DFT results

- EtCpH adsorbed on Ni-terminated δ-Ni2Si(100) (axes b < a < c), EtCpH: 1-ethylcyclopentadiene: detailed balance with unit sticking on RPBE//rev-vdW-DF2 (remark: the same calculation in rev-vdW-DF2 missed its lab check on binding energies) log₁₀ of the desorption rate coefficient in s⁻¹ at 200 °C 11.3, log₁₀ of the desorption rate coefficient in s⁻¹ at 300 °C 12.6, log₁₀ of the desorption rate coefficient in s⁻¹ at 400 °C 13.4
- BBr3 on Mo(111): detailed balance with unit sticking on optB88-vdW//rev-vdW-DF2 (remark: the same calculation in rev-vdW-DF2 missed its lab check on binding energies; some starts fell apart, so it may be short-lived) log₁₀ of the desorption rate coefficient in s⁻¹ at 200 °C -16.0, log₁₀ of the desorption rate coefficient in s⁻¹ at 300 °C -10.4, log₁₀ of the desorption rate coefficient in s⁻¹ at 400 °C -6.5
- Co(0001) slab with adsorbed atomic I: detailed balance with unit sticking on RPBE//rev-vdW-DF2 (remark: the same calculation in rev-vdW-DF2 missed its lab check on binding energies) log₁₀ of the desorption rate coefficient in s⁻¹ at 200 °C -13.0, log₁₀ of the desorption rate coefficient in s⁻¹ at 300 °C -8.3, log₁₀ of the desorption rate coefficient in s⁻¹ at 400 °C -5.0
- C2H4 on Cu(111): detailed balance with unit sticking on r2SCAN+rVV10//rev-vdW-DF2 (remark: the same calculation in rev-vdW-DF2 missed its lab check on binding energies) log₁₀ of the desorption rate coefficient in s⁻¹ at 200 °C 9.1, log₁₀ of the desorption rate coefficient in s⁻¹ at 300 °C 10.2, log₁₀ of the desorption rate coefficient in s⁻¹ at 400 °C 10.9
- AlH(CH3)I on the Al/Sc-terminated (111) surface of Al3Sc: detailed balance with unit sticking on r2SCAN+rVV10//rev-vdW-DF2 (remark: the same calculation in rev-vdW-DF2 missed its lab check on binding energies; some starts fell apart, so it may be short-lived) log₁₀ of the desorption rate coefficient in s⁻¹ at 200 °C -4.0, log₁₀ of the desorption rate coefficient in s⁻¹ at 300 °C -0.3, log₁₀ of the desorption rate coefficient in s⁻¹ at 400 °C 2.2
- Al(CH3CH(CH2)CH3)2F surface species on the Al-terminated (110) facet of γ-phase TiAl: detailed balance with unit sticking on r2SCAN+rVV10//rev-vdW-DF2 (remark: the same calculation in rev-vdW-DF2 missed its lab check on binding energies; the slab's lower magnetic state isn't used) log₁₀ of the desorption rate coefficient in s⁻¹ at 200 °C -1.0, log₁₀ of the desorption rate coefficient in s⁻¹ at 300 °C 2.4, log₁₀ of the desorption rate coefficient in s⁻¹ at 400 °C 4.9
- cyclo[C(C(CH2)(CH3))CHCHC(CH3)CHCH] adsorbed on Ru(10-11): detailed balance with unit sticking on optB88-vdW//rev-vdW-DF2 (remark: the same calculation in rev-vdW-DF2 missed its lab check on binding energies) log₁₀ of the desorption rate coefficient in s⁻¹ at 200 °C -21.7, log₁₀ of the desorption rate coefficient in s⁻¹ at 300 °C -14.4, log₁₀ of the desorption rate coefficient in s⁻¹ at 400 °C -9.3
- AlH2(hfac) adsorbed on Al-terminated θ-CuAl2(001), hfac: hexafluoroacetylacetonate: detailed balance with unit sticking on optB88-vdW//rev-vdW-DF2 (remark: the same calculation in rev-vdW-DF2 missed its lab check on binding energies) log₁₀ of the desorption rate coefficient in s⁻¹ at 200 °C -11.8, log₁₀ of the desorption rate coefficient in s⁻¹ at 300 °C -6.4, log₁₀ of the desorption rate coefficient in s⁻¹ at 400 °C -2.6
- SiI4 on the Co/Si-terminated (100) surface of CoSi: detailed balance with unit sticking on RPBE//rev-vdW-DF2 (remark: the same calculation in rev-vdW-DF2 missed its lab check on binding energies; an adsorbate has partly split) log₁₀ of the desorption rate coefficient in s⁻¹ at 200 °C 1.9, log₁₀ of the desorption rate coefficient in s⁻¹ at 300 °C 4.4, log₁₀ of the desorption rate coefficient in s⁻¹ at 400 °C 6.2
- HCl on Ni(111): detailed balance with unit sticking on rev-vdW-DF2 (remark: this method missed its lab check on binding energies) log₁₀ of the desorption rate coefficient in s⁻¹ at 200 °C 11.3, log₁₀ of the desorption rate coefficient in s⁻¹ at 300 °C 11.6, log₁₀ of the desorption rate coefficient in s⁻¹ at 400 °C 11.8
- CH2CCO on Rh(111): detailed balance with unit sticking on optB88-vdW//rev-vdW-DF2 (remark: the same calculation in rev-vdW-DF2 missed its lab check on binding energies) log₁₀ of the desorption rate coefficient in s⁻¹ at 200 °C -13.4, log₁₀ of the desorption rate coefficient in s⁻¹ at 300 °C -7.9, log₁₀ of the desorption rate coefficient in s⁻¹ at 400 °C -4.1
- Ru(CO)4 adsorbed on Ru/Si-terminated CsCl-type RuSi(110): detailed balance with unit sticking on rev-vdW-DF2 (remark: this method missed its lab check on binding energies) log₁₀ of the desorption rate coefficient in s⁻¹ at 200 °C -16.8, log₁₀ of the desorption rate coefficient in s⁻¹ at 300 °C -10.8, log₁₀ of the desorption rate coefficient in s⁻¹ at 400 °C -6.5
- SiI3N(CH3)2 adsorbed on Si-terminated ZrSi2(021) (axes c < a < b): detailed balance with unit sticking on rev-vdW-DF2 (remark: this method missed its lab check on binding energies; some starts fell apart, so it may be short-lived) log₁₀ of the desorption rate coefficient in s⁻¹ at 200 °C 7.5, log₁₀ of the desorption rate coefficient in s⁻¹ at 300 °C 9.3, log₁₀ of the desorption rate coefficient in s⁻¹ at 400 °C 10.5
- AlHF2 on the Al/Ir-terminated (110) surface of IrAl: detailed balance with unit sticking on r2SCAN+rVV10//rev-vdW-DF2 (remark: the same calculation in rev-vdW-DF2 missed its lab check on binding energies; a bond is so stretched that an adsorbate may be little more than its pieces) log₁₀ of the desorption rate coefficient in s⁻¹ at 200 °C -19.7, log₁₀ of the desorption rate coefficient in s⁻¹ at 300 °C -13.3, log₁₀ of the desorption rate coefficient in s⁻¹ at 400 °C -8.9
- PF3 on the Al/Rh-terminated (110) surface of RhAl: detailed balance with unit sticking on r2SCAN+rVV10//rev-vdW-DF2 (remark: the same calculation in rev-vdW-DF2 missed its lab check on binding energies) log₁₀ of the desorption rate coefficient in s⁻¹ at 200 °C -5.3, log₁₀ of the desorption rate coefficient in s⁻¹ at 300 °C -1.6, log₁₀ of the desorption rate coefficient in s⁻¹ at 400 °C 1.1
- CoCp(CO)2 adsorbed on Co/Si-terminated CoSi2(110): detailed balance with unit sticking on rev-vdW-DF2 (remark: this method missed its lab check on binding energies) log₁₀ of the desorption rate coefficient in s⁻¹ at 200 °C -0.7, log₁₀ of the desorption rate coefficient in s⁻¹ at 300 °C 2.6, log₁₀ of the desorption rate coefficient in s⁻¹ at 400 °C 4.8